Simulation summary

With PBE+D3(BJ), we obtain for W3NbS8 (space group P-6m2, No. 187) (-1.2% biaxial strain in the (0001) plane) a (0001) out-of-plane strain of 0.337 %.
With PBEsol, we obtain for InGa2Bi3 (space group P3m1) (+1.6% biaxial strain in the (0001) plane) a (0001) out-of-plane strain of -1.194 %.
Calculations on MnSe (space group R-3m, No. 166) (+2% biaxial strain in the (0001) plane) with PBE yield a (0001) out-of-plane strain of -1.782 %.
With LDA, we obtain for Fe2Mn (space group P-3m1, No. 164) (-1.5% biaxial strain in the (0001) plane) a (0001) out-of-plane strain of 0.780 %.
Calculations on Hf3S2Se3Te (space group P3m1, No. 156) (-1.2% biaxial strain in the (0001) plane) with r2SCAN+D3(BJ) yield a (0001) out-of-plane strain of 0.592 %.
With rVV10, we obtain for GeBi3SbTe7 (space group P3m1, No. 156) (-2.25% biaxial strain in the (0001) plane) a (0001) out-of-plane strain of 2.458 %.
With PBE+D3(BJ), we obtain for Ga2In2S3Se (space group P3m1, No. 156) (+1.5% biaxial strain in the (0001) plane) a (0001) out-of-plane strain of -0.889 %.
Calculations on 1T-PtS2 (space group P-3m1, No. 164) (-2.4% biaxial strain in the (0001) plane) with rev-vdW-DF2 yield a (0001) out-of-plane strain of 5.801 %.